Computed values

mBEEF run on TaRu₃Al₂ (110) in P4/mmm, 8.7 Å film (remark: doubtful) finished: DOS within ~0.2 eV of EF = 0.660 states/eV per atom